Compound  Symmetry  System  Functional  Remark  Result
CTi2V  P63/mmc, No. 194  -  PBEsol+SOC  -  near-Fermi-level density of states (DOS, window half-width ≈ 0.2 eV) 1.119 states/eV per atom
In2Ni2SbSn  P-4m2, No. 115  constrained to the Au2In2SnSb lattice  DFT-r2SCAN  -  near-Fermi-level density of states (DOS, window half-width ≈ 0.2 eV) 0.561 states/eV per atom; free-carrier plasma energy averaged over all directions 4.080 eV; intraband plasma frequency ωp (E ∥ ab) 4.356 eV; bare c-axis plasma frequency ωp,c 3.462 eV; direction-averaged ρλ 17.92 10⁻¹⁶ Ω m²; (ρλ)_ab 16.10 10⁻¹⁶ Ω m²
AgAlTe2  Pmn21  -  DFT (LDA)  -  near-Fermi-level density of states (DOS, window half-width ≈ 0.2 eV) 0.035 states/eV per atom
Ir3Si  I4/mcm, No. 140  -  DFT (LDA)  -  near-Fermi-level density of states (DOS, window half-width ≈ 0.2 eV) 0.561 states/eV per atom
antiperovskite AlCGd3  -  -  DFT-HSE06  -  near-Fermi-level density of states (DOS, window half-width ≈ 0.2 eV) 0.285 states/eV per atom; electron spin polarization in an energy window around EF -29.52 %; maximum atom-resolved spin moment 7.029 μ_B
In2LiS2Sb  I-4m2, No. 119  constrained to the LiIn2AsS2 lattice  vdW-DF-cx  -  near-Fermi-level density of states (DOS, window half-width ≈ 0.2 eV) 0.099 states/eV per atom
Al3CoRu2  Cmmm, No. 65  -  DFT (LDA)  -  near-Fermi-level density of states (DOS, window half-width ≈ 0.2 eV) 0.745 states/eV per atom
AlCo3  Fm-3m, No. 225  -  TM  -  near-Fermi-level density of states (DOS, window half-width ≈ 0.2 eV) 0.916 states/eV per atom; mean magnitude of the group velocity on the Fermi surface 2.864 10⁵ m/s; electron spin polarization in an energy window around EF -58.63 %; maximum atom-resolved spin moment 1.791 μ_B
AlGaNP  P2221, No. 17  -  DFT-PBEsol  -  near-Fermi-level density of states (DOS, window half-width ≈ 0.2 eV) 0.092 states/eV per atom; Voigt–Reuss–Hill shear modulus 62.98 GPa; VRH-averaged elastic modulus E 160.9 GPa; VRH Poisson's ratio 0.278; Vickers hardness predicted by an empirical model 9.510 GPa; aggregate compressional wave velocity VP 7.241 km s⁻¹
IrRu7  Fmm2, No. 42  -  DFT (LDA)  -  near-Fermi-level density of states (DOS, window half-width ≈ 0.2 eV) 0.744 states/eV per atom
CrIr5  P-62m, No. 189  -  DFT (LDA)  -  near-Fermi-level density of states (DOS, window half-width ≈ 0.2 eV) 0.802 states/eV per atom
β-AuSe  C2/m, No. 12  +1.5% axial strain along [001] at fixed cross-section  r2SCAN-L  -  near-Fermi-level density of states (DOS, window half-width ≈ 0.2 eV) 0.054 states/eV per atom
GaInTe  P3m1, No. 156  +2% axial strain along [0001] at fixed cross-section  AM05  -  near-Fermi-level density of states (DOS, window half-width ≈ 0.2 eV) 0.326 states/eV per atom; mean magnitude of the group velocity on the Fermi surface 8.182 10⁵ m/s
SeV3  Pm-3n, No. 223  constrained to the Nb3Se lattice  MS-PBEl  -  near-Fermi-level density of states (DOS, window half-width ≈ 0.2 eV) 0.858 states/eV per atom
Mg2NiCu  Fm-3m  -  revTPSS  -  near-Fermi-level density of states (DOS, window half-width ≈ 0.2 eV) 0.422 states/eV per atom; mean magnitude of the group velocity on the Fermi surface 7.840 10⁵ m/s
GaNbNi4  C2/m, No. 12  (010)-plane biaxial strain: +2%, cell clamped out of plane  DFT (LDA)  -  near-Fermi-level density of states (DOS, window half-width ≈ 0.2 eV) 0.738 states/eV per atom
Co2Si2TaTi  Amm2, No. 38  (010)-plane biaxial strain: -3.6%, cell clamped out of plane  r2SCAN+SOC  -  near-Fermi-level density of states (DOS, window half-width ≈ 0.2 eV) 0.645 states/eV per atom; strain energy 46.97 meV per atom; average in-plane stress (tensile positive) -17.52 GPa
Mo3AlGa2Sb3  Fmm2  -  DFT-HSE06  -  near-Fermi-level density of states (DOS, window half-width ≈ 0.2 eV) 0.052 states/eV per atom
AgCu2Ta  P-6m2, No. 187  -  optB88-vdW  -  near-Fermi-level density of states (DOS, window half-width ≈ 0.2 eV) 0.531 states/eV per atom; mean magnitude of the group velocity on the Fermi surface 5.505 10⁵ m/s
Ag4AlSc  F-43m, No. 216  -  DFT (LDA)  doubtful  near-Fermi-level density of states (DOS, window half-width ≈ 0.2 eV) 0.221 states/eV per atom
N4TaTi2Zr  Pmm2, No. 25  -  HSE12+SOC  -  near-Fermi-level density of states (DOS, window half-width ≈ 0.2 eV) 0.316 states/eV per atom
RuCu  P4/mmm  on the lattice of RuIr  DFT-PBEsol  -  near-Fermi-level density of states (DOS, window half-width ≈ 0.2 eV) 1.625 states/eV per atom; mean magnitude of the group velocity on the Fermi surface 3.162 10⁵ m/s; maximum atom-resolved spin moment 0.078 μ_B
Zr3As  Pm-3n  -  HISS  -  near-Fermi-level density of states (DOS, window half-width ≈ 0.2 eV) 1.009 states/eV per atom; Voigt–Reuss–Hill shear modulus 36.93 GPa; VRH-averaged elastic modulus E 99.88 GPa; elastic constant C11 221.3 GPa; elastic constant C12 58.29 GPa; elastic constant C44 20.34 GPa
LiSe8  P-1, No. 2  -  DFT (LDA)  -  near-Fermi-level density of states (DOS, window half-width ≈ 0.2 eV) 0.197 states/eV per atom